Calculations on an O atom (neighbours Ga at 1.81 Å (which has 4 O), Ga at 1.96 Å (5 O), Ga at 1.98 Å (5 O)) in amorphous In-Ga mixed oxide with a molar In-to-Ga ratio of 1:5 (melt-quench model no. 2, without defects, 1 eV smearing, energy calibration from the experimental ZnO peak position) with r2SCAN with half a core hole (remark: not checked against measurements; a learned potential made the glass) yield an O K-edge σ$_{abs}$ at peak 1 of 2 of 0.96 Mb and a maximum cross-section σ$_{max}$ of O K-edge absorption peak 2 of 2 of 1.26 Mb.
Calculations on the mean spectrum of 8 random O atoms in a-InGaZnO (In:Ga:Zn = 1:4:1) (melt-quench model no. 3, without defects, 1 eV smearing, energy calibration from the experimental ZnO peak position) with LAK with a full core hole on r2SCAN geometries (remark: not checked against measurements; a learned potential made the glass) yield an O K-edge σ$_{abs}$ at peak 1 of 2 of 0.98 Mb and a maximum cross-section σ$_{max}$ of O K-edge absorption peak 2 of 2 of 0.74 Mb.
With LAK with a full core hole on r2SCAN geometries, we obtain for an O atom (neighbours Ga at 1.88 Å (which has 5 O), Ga at 1.89 Å (4 O), In at 2.09 Å (6 O), Zn at 2.27 Å (5 O)) in amorphous In-Ga-Zn oxide (In:Ga:Zn = 2:3:1) (defect-free, quenched sample 8, 1 eV broadening, energy scale calibrated to ZnO's measured peak) (remark: not checked against measurements; a learned potential made the glass) an O K-edge σ$_{abs}$ at peak 1 of 3 of 0.99 Mb, a maximum cross-section σ$_{max}$ of O K-edge absorption peak 2 of 3 of 0.95 Mb and a peak absorption cross section σ$_{peak}$ at the oxygen K edge (3rd peak out of 3) of 0.42 Mb.
With r2SCAN with a full core hole, we obtain for an O atom (neighbours Ga at 1.88 Å (which has 5 O), Ga at 2.04 Å (5 O), In at 2.15 Å (6 O); 2.49 Å from the defect) at an O vacancy (charge 0; the missing O was bonded to 1 In and 2 Ga; nearest metals Ga at 2.0 Å, In at 2.1 Å, Ga at 2.3 Å, In at 2.4 Å and In at 3.2 Å) in amorphous In-Ga oxide (In:Ga = 2:1) (1 eV broadening, energy scale calibrated to ZnO's measured peak) (remark: not checked against measurements; a learned potential made the glass) an O K-edge σ$_{abs}$ at peak 1 of 3 of 1.11 Mb, a maximum cross-section σ$_{max}$ of O K-edge absorption peak 2 of 3 of 0.75 Mb and a peak absorption cross section σ$_{peak}$ at the oxygen K edge (3rd peak out of 3) of 0.86 Mb.
Calculations on an O atom (neighbours Zn at 2.06 Å (which has 4 O), In at 2.12 Å (5 O), In at 2.16 Å (5 O), In at 2.52 Å (6 O); 1.9 Å from the defect) at an O vacancy (charge +2; the missing O was bonded to 3 In; nearest metals In at 1.9 Å, In at 2.2 Å, In at 2.5 Å, In at 3.0 Å and In at 3.2 Å) in amorphous In-Zn oxide (In:Zn = 2:1) (1 eV broadening, energy scale calibrated to ZnO's measured peak) with LAK with a full core hole on r2SCAN geometries (remark: not checked against measurements; a learned potential made the glass) yield an O K-edge σ$_{abs}$ at peak 1 of 4 of 0.82 Mb, a maximum cross-section σ$_{max}$ of O K-edge absorption peak 2 of 4 of 0.85 Mb, a peak absorption cross section σ$_{peak}$ at the oxygen K edge (3rd peak out of 4) of 0.41 Mb and an oxygen K-edge X-ray absorption cross section at peak 4 of 4 of 0.42 Mb.
Calculations on an O atom (neighbours Ga at 1.85 Å (which has 4 O), In at 2.11 Å (5 O), In at 2.12 Å (6 O)) in low-density amorphous structure of InGaZnO$_{4}$ at 4.75 grams per cubic centimetre (melt-quench model no. 8, without defects, 1 eV smearing, energy calibration from the experimental ZnO peak position) with r2SCAN with a full core hole (remark: not checked against measurements; a learned potential made the glass) yield an O K-edge σ$_{abs}$ at peak 1 of 3 of 0.96 Mb, a maximum cross-section σ$_{max}$ of O K-edge absorption peak 2 of 3 of 0.85 Mb and a peak absorption cross section σ$_{peak}$ at the oxygen K edge (3rd peak out of 3) of 0.47 Mb.
With r2SCAN with half a core hole, we obtain for an O atom (neighbours Zn at 1.95 Å (which has 3 O), Zn at 1.99 Å (4 O), Ga at 2.06 Å (5 O), Zn at 2.11 Å (5 O); 2.63 Å from the defect) at an O vacancy (charge +2; the missing O was bonded to 4 Zn; nearest metals Zn at 2.2 Å, Zn at 2.6 Å, Zn at 2.8 Å, Ga at 3.1 Å and Zn at 3.3 Å) in amorphous Ga-Zn oxide (Ga:Zn = 1:2) (1 eV broadening, energy scale calibrated to ZnO's measured peak) (remark: not checked against measurements; a learned potential made the glass; includes a lasting rearrangement of the glass) an O K-edge σ$_{abs}$ at peak 1 of 3 of 1.26 Mb, a maximum cross-section σ$_{max}$ of O K-edge absorption peak 2 of 3 of 0.83 Mb and a peak absorption cross section σ$_{peak}$ at the oxygen K edge (3rd peak out of 3) of 0.56 Mb.
With r2SCAN with a full core hole, we obtain for an O atom (of a hydroxyl; neighbours Zn at 1.93 Å (which has 5 O), In at 2.10 Å (6 O); H at 0.973 Å; 0.97 Å from the defect) at interstitial H (charge +1; as a hydroxyl; nearest metals Zn at 2.6 Å, Ga at 2.8 Å, In at 2.8 Å, In at 2.8 Å and Ga at 2.9 Å) in a-InGaZnO (In:Ga:Zn = 2:1:3) (spectral broadening 1 eV, measured ZnO peak used as the energy calibration standard) (remark: not checked against measurements; a learned potential made the glass; includes a lasting rearrangement of the glass) an O K-edge σ$_{abs}$ at peak 1 of 2 of 0.57 Mb and a maximum cross-section σ$_{max}$ of O K-edge absorption peak 2 of 2 of 1.34 Mb.
Calculations on an O atom (neighbours In at 2.07 Å (which has 5 O), In at 2.10 Å (6 O), In at 2.17 Å (6 O), In at 2.38 Å (6 O)) in amorphous In-Zn mixed oxide with a molar In-to-Zn ratio of 5:1 (melt-quench model no. 4, without defects, 1 eV smearing, energy calibration from the experimental ZnO peak position) with r2SCAN with a full core hole (remark: not checked against measurements; a learned potential made the glass) yield an O K-edge σ$_{abs}$ at peak 1 of 3 of 0.99 Mb, a maximum cross-section σ$_{max}$ of O K-edge absorption peak 2 of 3 of 0.74 Mb and a peak absorption cross section σ$_{peak}$ at the oxygen K edge (3rd peak out of 3) of 0.77 Mb.
With LAK with a full core hole on r2SCAN geometries, we obtain for an O atom (neighbours Zn at 1.92 Å (which has 4 O), Zn at 1.96 Å (4 O), Zn at 2.04 Å (5 O), Zn at 2.07 Å (4 O)) in amorphous Ga-Zn mixed oxide with a molar Ga-to-Zn ratio of 1:5 (melt-quench model no. 3, without defects, 1 eV smearing, energy calibration from the experimental ZnO peak position) (remark: not checked against measurements; a learned potential made the glass) an O K-edge σ$_{abs}$ at peak 1 of 2 of 1.00 Mb and a maximum cross-section σ$_{max}$ of O K-edge absorption peak 2 of 2 of 0.40 Mb.
With r2SCAN with a full core hole, we obtain for an O atom (of a hydroxyl; neighbours Ga at 1.84 Å (which has 4 O), Ga at 1.95 Å (5 O); H at 0.977 Å; 0.98 Å from the defect) at interstitial H (charge +1; as a hydroxyl; nearest metals Ga at 2.4 Å, Ga at 2.4 Å, Ga at 2.8 Å, Zn at 2.9 Å and Ga at 3.0 Å) in amorphous Ga-Zn mixed oxide with a molar Ga-to-Zn ratio of 5:1 (spectral broadening 1 eV, measured ZnO peak used as the energy calibration standard) (remark: not checked against measurements; a learned potential made the glass) an O K-edge σ$_{abs}$ at peak 1 of 2 of 1.41 Mb and a maximum cross-section σ$_{max}$ of O K-edge absorption peak 2 of 2 of 0.70 Mb.